Simulation summary

| Formula | Space group | System | Functional | Result |
|---|---|---|---|---|
| tetragonal PdF4 | I4_1md, tetragonal | substitutional Ag on the Pd site (AgPd), on 1 of 8 sublattice sites | r2SCAN | substitution energy E_sub 2.38 eV |
| orthorhombic Ta2Ru5As | Pbam, orthorhombic | - | PET-MAD-S 1.6 (machine-learned potential) | Hill shear modulus 114.0 GPa; Hill Young's modulus E_H 292.9 GPa; polycrystalline Poisson's ratio ν (Hill average) 0.284; polycrystalline longitudinal sound velocity 5.318 km/s; S-wave velocity of the polycrystalline material 2.918 km/s; θ_D from elastic constants 396.2 K |
| Fe13In2Ga | Amm2 | - | PBEsol | density of states within about 0.4 eV of the Fermi energy 0.812 states/eV per atom; spin polarization near E_F -24.58 %; largest on-site spin moment 2.489 Bohr magnetons; ΔH_mix relative to Fe13Ga3 (Amm2) and Fe13In3 (Amm2) 16.78 meV per atom |
| MnAl5 | P6322 | - | HSEsol | density of states within about 0.4 eV of the Fermi energy 0.232 states/eV per atom |
| tetragonal Ac4O4BrCl3 | I4mm, tetragonal | - | MACE-MPA-0 (machine-learned potential) | atomic volume 22.3 Å^3/atom |
| orthorhombic Ni6GaAl5 | Cmmm, orthorhombic | - | HSE06 | density of states within about 0.4 eV of the Fermi energy 0.319 states/eV per atom |
| trigonal BaLa2Cu | P-3m1, trigonal | - | PBEsol | density of states within about 0.4 eV of the Fermi energy 1.690 states/eV per atom; second-order elastic constant C11 9.35 GPa; second-order elastic constant C12 23.69 GPa; second-order elastic constant C13 17.21 GPa; second-order elastic constant C33 27.92 GPa; second-order elastic constant C44 7.30 GPa |
| rhombohedral Sc2InS | R-3m, rhombohedral | (11-20) facet, 5.3 Å thick film | r2SCAN | average nearest-neighbor distance 2.635 Å; film thickness measured between the outermost atomic centers 3.931 Å; shortest nearest-neighbor distance 2.479 Å |